Relaxed structures from a DFT study of Ti on Mo's site in free-standing monolayer MoS2 (2H) under 2% biaxial compression

They can include metastable forms and reference structures, such as a clean host or a free molecule. Learned potentials proposed many of the starting structures, and made any amorphous part.

A slab (Mo35S72Ti, charge -2), relaxed in HSE06:
108
Lattice="18.5239 0 0 -9.262 16.0422 0 0 0 19" pbc="T T F"
S 0 1.787 7.934
S 3.084 1.78 7.937
S 6.174 1.779 7.933
S 9.262 1.78 7.933
S 12.351 1.779 7.933
S 15.441 1.78 7.938
S -1.542 4.463 7.929
S 1.542 4.462 7.928
S 4.627 4.456 7.933
S 7.717 4.455 7.933
S 10.807 4.455 7.933
S 13.896 4.457 7.933
S -3.085 7.133 7.931
S 0 7.134 7.93
S 3.085 7.133 7.931
S 6.172 7.131 7.933
S 9.262 7.131 7.933
S 12.351 7.131 7.933
S -4.627 9.804 7.931
S -1.542 9.804 7.93
S 1.542 9.804 7.93
S 4.627 9.804 7.931
S 7.716 9.806 7.933
S 10.808 9.806 7.933
S -6.168 12.475 7.929
S -3.083 12.475 7.931
S 0 12.475 7.93
S 3.083 12.475 7.931
S 6.168 12.475 7.929
S 9.262 12.482 7.938
S -7.714 15.148 7.934
S -4.626 15.146 7.929
S -1.542 15.147 7.931
S 1.542 15.147 7.931
S 4.626 15.146 7.929
S 7.714 15.148 7.934
Ti 0 0 9.5
Mo -1.551 2.692 9.5
Mo 1.552 2.692 9.5
Mo 4.632 2.674 9.5
Mo 7.719 2.671 9.5
Mo 10.806 2.671 9.5
Mo 13.892 2.674 9.5
Mo 6.173 5.348 9.5
Mo 9.262 5.347 9.5
Mo 12.351 5.349 9.5
Mo -3.084 5.355 9.5
Mo 0 5.356 9.5
Mo 3.084 5.355 9.5
Mo -4.628 8.023 9.5
Mo -1.542 8.025 9.5
Mo 1.542 8.025 9.5
Mo 4.627 8.023 9.5
Mo 7.716 8.022 9.5
Mo 10.808 8.022 9.5
Mo -6.167 10.694 9.5
Mo -3.083 10.694 9.5
Mo 0 10.695 9.5
Mo 3.083 10.694 9.5
Mo 6.166 10.694 9.5
Mo 9.262 10.694 9.5
Mo -7.706 13.353 9.5
Mo -4.623 13.364 9.5
Mo -1.54 13.365 9.5
Mo 1.54 13.365 9.5
Mo 4.623 13.364 9.5
Mo 7.707 13.352 9.5
Mo -6.155 16.04 9.5
Mo -3.082 16.035 9.5
Mo 0 16.038 9.5
Mo 3.082 16.035 9.5
Mo 6.155 16.04 9.5
S 0 1.787 11.066
S 3.083 1.78 11.062
S 6.173 1.779 11.067
S 9.262 1.78 11.067
S 12.351 1.779 11.067
S 15.441 1.78 11.062
S -1.542 4.463 11.071
S 1.542 4.462 11.071
S 4.627 4.456 11.067
S 7.717 4.455 11.066
S 10.807 4.455 11.066
S 13.897 4.457 11.067
S -3.085 7.133 11.069
S 0 7.134 11.069
S 3.085 7.133 11.069
S 6.172 7.131 11.067
S 9.262 7.131 11.066
S 12.351 7.131 11.067
S -4.627 9.804 11.069
S -1.542 9.804 11.069
S 1.542 9.804 11.069
S 4.627 9.804 11.069
S 7.716 9.806 11.067
S 10.808 9.806 11.067
S -6.168 12.475 11.072
S -3.083 12.475 11.069
S 0 12.475 11.07
S 3.083 12.475 11.069
S 6.168 12.475 11.071
S 9.262 12.482 11.063
S -7.714 15.149 11.066
S -4.626 15.147 11.071
S -1.542 15.147 11.069
S 1.542 15.147 11.069
S 4.626 15.146 11.072
S 7.715 15.148 11.066

A slab (Mo35S72Ti, charge +1, net moment 3 μB), relaxed in rev-vdW-DF2:
108
Lattice="18.6397 0 0 -9.3199 16.1425 0 0 0 19" pbc="T T F"
S 0 1.816 7.928
S 3.104 1.792 7.913
S 6.217 1.795 7.909
S 9.32 1.795 7.907
S 12.423 1.796 7.909
S 15.535 1.792 7.913
S -1.559 4.507 7.905
S 1.558 4.507 7.904
S 4.663 4.486 7.909
S 7.768 4.485 7.909
S 10.872 4.485 7.909
S 13.976 4.486 7.909
S -3.108 7.18 7.908
S 0 7.183 7.908
S 3.109 7.18 7.908
S 6.215 7.174 7.908
S 9.32 7.173 7.909
S 12.425 7.174 7.908
S -4.656 9.86 7.908
S -1.552 9.865 7.907
S 1.553 9.865 7.908
S 4.657 9.861 7.908
S 7.767 9.861 7.909
S 10.873 9.861 7.909
S -6.196 12.539 7.905
S 6.197 12.54 7.905
S -3.099 12.551 7.908
S 0.001 12.554 7.908
S 3.1 12.551 7.908
S 9.32 12.558 7.913
S -7.746 15.234 7.928
S -4.637 15.239 7.904
S -1.547 15.245 7.908
S 1.548 15.245 7.908
S 4.638 15.239 7.905
S 7.747 15.235 7.928
Ti 0.001 0 9.5
Mo 6.223 0.001 9.5
Mo 9.32 0.002 9.5
Mo 12.417 0.001 9.5
Mo -1.562 2.727 9.5
Mo 1.563 2.727 9.5
Mo 4.661 2.691 9.5
Mo 7.769 2.691 9.5
Mo 10.871 2.691 9.5
Mo 13.979 2.691 9.5
Mo -3.113 5.389 9.5
Mo 0 5.391 9.5
Mo 3.112 5.389 9.5
Mo 6.215 5.382 9.5
Mo 9.32 5.381 9.5
Mo 12.425 5.382 9.5
Mo -1.554 8.075 9.5
Mo 1.554 8.075 9.5
Mo 4.662 8.07 9.5
Mo 7.766 8.069 9.5
Mo 10.874 8.069 9.5
Mo 13.978 8.07 9.5
Mo -6.209 10.752 9.5
Mo -3.103 10.759 9.499
Mo 0.001 10.762 9.5
Mo 3.104 10.759 9.5
Mo 6.21 10.753 9.5
Mo 9.32 10.761 9.5
Mo -7.739 13.426 9.5
Mo -4.65 13.446 9.5
Mo 4.651 13.447 9.5
Mo 7.74 13.426 9.5
Mo -1.549 13.451 9.5
Mo 1.55 13.451 9.5
Mo -6.177 16.132 9.5
Mo 6.177 16.132 9.5
S 0 1.816 11.072
S 3.104 1.792 11.087
S 6.217 1.795 11.091
S 9.32 1.795 11.092
S 12.423 1.796 11.091
S 15.536 1.793 11.087
S -1.558 4.507 11.095
S 1.559 4.507 11.095
S 4.663 4.486 11.09
S 7.768 4.485 11.091
S 10.872 4.485 11.091
S 13.976 4.486 11.091
S -3.108 7.18 11.092
S 0 7.183 11.092
S 3.109 7.18 11.092
S 6.215 7.173 11.092
S 9.32 7.173 11.091
S 12.425 7.174 11.092
S -4.656 9.86 11.092
S -1.552 9.865 11.092
S 1.553 9.865 11.092
S 4.657 9.86 11.092
S 7.767 9.86 11.091
S 10.873 9.861 11.091
S -6.196 12.539 11.095
S 6.197 12.539 11.095
S -3.099 12.551 11.092
S 0.001 12.554 11.092
S 3.1 12.551 11.092
S 9.32 12.558 11.087
S -7.746 15.234 11.072
S -4.637 15.239 11.095
S -1.547 15.244 11.092
S 1.548 15.245 11.092
S 4.638 15.239 11.096
S 7.748 15.234 11.073

A slab (Mo35S72Ti, net moment 2 μB), relaxed in rev-vdW-DF2:
108
Lattice="18.6397 0 0 -9.3199 16.1425 0 0 0 19" pbc="T T F"
S -0.002 1.813 7.921
S 3.115 1.798 7.904
S 6.218 1.793 7.911
S 9.32 1.794 7.91
S 12.426 1.794 7.911
S 15.54 1.789 7.917
S -1.555 4.506 7.905
S 1.559 4.492 7.913
S 4.662 4.488 7.911
S 7.768 4.485 7.909
S 10.873 4.484 7.911
S 13.978 4.485 7.909
S -3.107 7.179 7.91
S 0.001 7.181 7.908
S 3.107 7.179 7.907
S 6.214 7.174 7.91
S 9.32 7.174 7.911
S 12.427 7.174 7.909
S -4.656 9.862 7.91
S -1.552 9.866 7.908
S 1.551 9.864 7.909
S 4.655 9.86 7.909
S 7.767 9.864 7.911
S 10.873 9.863 7.909
S -6.195 12.542 7.905
S 6.192 12.538 7.902
S -3.1 12.552 7.908
S -0.001 12.554 7.909
S 3.098 12.55 7.909
S 9.32 12.564 7.918
S -7.751 15.233 7.92
S -4.65 15.246 7.913
S -1.549 15.244 7.907
S 1.547 15.243 7.909
S 4.635 15.236 7.902
S 7.749 15.235 7.941
Ti 0.033 0.018 9.5
Mo 3.121 0.014 9.5
Mo 9.319 -0.001 9.5
Mo -1.552 2.728 9.5
Mo 1.573 2.695 9.5
Mo 4.663 2.693 9.5
Mo 7.769 2.692 9.5
Mo 10.873 2.69 9.5
Mo 13.982 2.692 9.5
Mo -3.111 5.386 9.5
Mo -0.001 5.393 9.5
Mo 3.111 5.392 9.5
Mo 6.216 5.382 9.5
Mo 9.32 5.381 9.5
Mo 12.427 5.382 9.5
Mo -4.66 8.071 9.5
Mo -1.552 8.075 9.5
Mo 1.554 8.073 9.5
Mo 4.659 8.071 9.5
Mo 7.766 8.071 9.5
Mo 10.874 8.071 9.5
Mo -6.211 10.755 9.5
Mo -3.102 10.76 9.5
Mo 0 10.761 9.5
Mo 3.102 10.758 9.5
Mo 6.207 10.754 9.5
Mo 9.322 10.763 9.5
Mo -7.732 13.434 9.5
Mo -4.65 13.445 9.5
Mo 4.65 13.446 9.5
Mo 7.728 13.422 9.5
Mo -1.551 13.452 9.5
Mo 1.548 13.45 9.5
Mo -3.095 16.14 9.5
Mo 3.097 16.14 9.5
Mo 6.169 16.125 9.5
S -0.003 1.813 11.079
S 3.115 1.798 11.095
S 6.218 1.793 11.089
S 9.32 1.794 11.09
S 12.426 1.794 11.089
S 15.54 1.789 11.083
S -1.555 4.506 11.094
S 1.559 4.492 11.087
S 4.662 4.488 11.089
S 7.768 4.485 11.091
S 10.873 4.484 11.089
S 13.978 4.485 11.091
S -3.107 7.179 11.09
S 0.001 7.181 11.092
S 3.107 7.179 11.092
S 6.214 7.174 11.09
S 9.32 7.174 11.089
S 12.427 7.174 11.091
S -4.656 9.862 11.09
S -1.552 9.866 11.091
S 1.551 9.864 11.091
S 4.655 9.86 11.091
S 7.767 9.864 11.089
S 10.873 9.863 11.091
S -6.195 12.542 11.095
S 6.192 12.538 11.098
S -3.1 12.552 11.092
S -0.001 12.554 11.091
S 3.098 12.55 11.091
S 9.32 12.564 11.082
S -7.751 15.233 11.08
S -4.65 15.246 11.087
S -1.549 15.244 11.093
S 1.547 15.243 11.091
S 4.635 15.236 11.097
S 7.749 15.235 11.059

A slab (Mo35S72Ti, charge -1, net moment 1 μB), relaxed in rev-vdW-DF2:
108
Lattice="18.6397 0 0 -9.3199 16.1425 0 0 0 19" pbc="T T F"
S 0.002 1.807 7.93
S 3.111 1.794 7.911
S 6.215 1.792 7.912
S 9.321 1.792 7.911
S 12.43 1.792 7.911
S 15.55 1.784 7.922
S -1.551 4.507 7.903
S 1.557 4.494 7.909
S 4.659 4.487 7.913
S 7.767 4.484 7.912
S 10.875 4.483 7.912
S 13.984 4.482 7.911
S -3.106 7.18 7.911
S 0.001 7.182 7.91
S 3.106 7.18 7.909
S 6.212 7.175 7.912
S 9.32 7.174 7.912
S 12.428 7.174 7.911
S -4.658 9.866 7.91
S -1.553 9.867 7.909
S 1.551 9.866 7.909
S 4.655 9.863 7.908
S 7.764 9.864 7.912
S 10.875 9.864 7.912
S 3.1 12.55 7.909
S 6.206 12.546 7.908
S -6.212 12.554 7.912
S -3.105 12.554 7.91
S -0.002 12.554 7.909
S 9.322 12.552 7.91
S -7.763 15.243 7.9
S -4.658 15.245 7.912
S -1.553 15.243 7.91
S 1.549 15.243 7.91
S 4.641 15.233 7.902
S 7.756 15.238 7.929
Mo 3.118 0.008 9.5
Mo -1.543 2.735 9.5
Mo 1.569 2.706 9.5
Mo 4.663 2.692 9.501
Mo 7.769 2.69 9.5
Mo 10.876 2.687 9.5
Mo 13.985 2.687 9.5
Mo -3.106 5.387 9.5
Mo 0.001 5.393 9.5
Mo 3.107 5.392 9.501
Mo 6.214 5.382 9.501
Mo 9.321 5.38 9.5
Mo 12.43 5.38 9.5
Mo -4.659 8.074 9.5
Mo -1.552 8.077 9.5
Mo 1.554 8.076 9.5
Mo 4.657 8.073 9.5
Mo 7.766 8.07 9.5
Mo 10.875 8.07 9.5
Mo -6.208 10.76 9.5
Mo -3.104 10.762 9.5
Mo -0.001 10.762 9.5
Mo 3.103 10.759 9.5
Mo 6.203 10.756 9.5
Mo 9.32 10.759 9.5
Mo -4.655 13.45 9.5
Mo -1.552 13.45 9.5
Mo 1.55 13.448 9.5
Mo 4.65 13.445 9.499
Mo 7.761 13.43 9.5
Mo 10.871 13.438 9.5
Ti -9.274 16.117 9.499
Mo -3.102 16.139 9.501
Mo -0.001 16.14 9.5
Mo 3.102 16.139 9.5
Mo 6.18 16.111 9.499
S 0.002 1.807 11.07
S 3.11 1.793 11.09
S 6.215 1.792 11.089
S 9.321 1.792 11.089
S 12.431 1.791 11.089
S 15.55 1.784 11.076
S -1.552 4.506 11.097
S 1.557 4.494 11.092
S 4.659 4.487 11.089
S 7.767 4.484 11.089
S 10.875 4.483 11.088
S 13.984 4.481 11.089
S -3.106 7.18 11.089
S 0.001 7.182 11.091
S 3.106 7.18 11.092
S 6.212 7.175 11.089
S 9.32 7.174 11.089
S 12.428 7.174 11.089
S -4.658 9.866 11.091
S -1.553 9.867 11.091
S 1.551 9.866 11.091
S 4.655 9.863 11.092
S 7.764 9.864 11.088
S 10.875 9.864 11.089
S 6.206 12.547 11.091
S -6.212 12.554 11.089
S -3.105 12.554 11.091
S -0.002 12.554 11.091
S 3.101 12.55 11.091
S 9.321 12.552 11.09
S -7.763 15.244 11.1
S -4.658 15.245 11.09
S -1.553 15.243 11.091
S 1.55 15.242 11.089
S 4.642 15.233 11.096
S 7.756 15.238 11.069

A slab (Mo35S72Ti, charge -2), relaxed in rev-vdW-DF2:
108
Lattice="18.6397 0 0 -9.3199 16.1425 0 0 0 19" pbc="T T F"
S 0 1.796 7.914
S 3.101 1.79 7.917
S 6.211 1.79 7.912
S 9.32 1.79 7.912
S 12.43 1.79 7.913
S 15.539 1.789 7.917
S -1.551 4.491 7.907
S 1.551 4.491 7.907
S 4.655 4.484 7.912
S 7.765 4.483 7.913
S 10.875 4.483 7.913
S 13.984 4.483 7.912
S -3.104 7.178 7.91
S 0 7.18 7.909
S 3.103 7.178 7.91
S 6.21 7.176 7.912
S 9.319 7.177 7.913
S 12.429 7.176 7.912
S -4.656 9.866 7.91
S -1.551 9.866 7.909
S 1.551 9.866 7.909
S 4.655 9.866 7.91
S 7.764 9.869 7.913
S 10.875 9.869 7.912
S -6.206 12.554 7.907
S -3.102 12.552 7.91
S 0 12.553 7.909
S 3.102 12.553 7.909
S 6.206 12.554 7.908
S 9.32 12.563 7.916
S -7.764 15.244 7.915
S -4.655 15.24 7.907
S -1.552 15.241 7.91
S 1.552 15.241 7.91
S 4.656 15.24 7.907
S 7.765 15.245 7.915
Ti 0.001 0 9.5
Mo -1.557 2.709 9.5
Mo 1.557 2.709 9.499
Mo 4.659 2.69 9.5
Mo 7.766 2.687 9.5
Mo 10.874 2.687 9.5
Mo 13.981 2.69 9.5
Mo -3.102 5.389 9.5
Mo 0 5.391 9.5
Mo 3.101 5.388 9.5
Mo 6.21 5.382 9.5
Mo 9.32 5.381 9.5
Mo 12.429 5.382 9.5
Mo -4.656 8.074 9.5
Mo -1.552 8.076 9.5
Mo 1.551 8.076 9.5
Mo 4.655 8.074 9.5
Mo 7.764 8.073 9.5
Mo 10.875 8.073 9.5
Mo -6.205 10.762 9.5
Mo -3.102 10.761 9.5
Mo 0 10.761 9.5
Mo 3.101 10.761 9.5
Mo 6.204 10.762 9.5
Mo 9.319 10.763 9.5
Mo -7.753 13.44 9.5
Mo -4.651 13.447 9.5
Mo -1.55 13.448 9.5
Mo 1.55 13.448 9.5
Mo 4.651 13.447 9.5
Mo 7.753 13.44 9.5
Mo -6.195 16.136 9.5
Mo -3.102 16.134 9.5
Mo 0 16.138 9.5
Mo 3.103 16.135 9.5
Mo 6.196 16.136 9.5
S 0 1.796 11.085
S 3.1 1.79 11.083
S 6.21 1.79 11.088
S 9.32 1.791 11.088
S 12.429 1.79 11.088
S 15.54 1.79 11.083
S -1.551 4.491 11.093
S 1.551 4.49 11.093
S 4.655 4.483 11.088
S 7.764 4.483 11.087
S 10.875 4.483 11.087
S 13.984 4.484 11.087
S -3.104 7.178 11.09
S 0 7.18 11.091
S 3.103 7.177 11.09
S 6.21 7.176 11.088
S 9.32 7.177 11.087
S 12.429 7.176 11.088
S -4.656 9.866 11.09
S -1.551 9.866 11.091
S 1.551 9.866 11.091
S 4.655 9.866 11.09
S 7.764 9.869 11.087
S 10.875 9.869 11.087
S -6.207 12.554 11.093
S -3.102 12.552 11.091
S 0 12.553 11.091
S 3.102 12.553 11.091
S 6.207 12.554 11.093
S 9.32 12.563 11.084
S -7.764 15.244 11.085
S -4.656 15.24 11.093
S -1.552 15.241 11.09
S 1.552 15.241 11.09
S 4.656 15.24 11.093
S 7.766 15.245 11.085
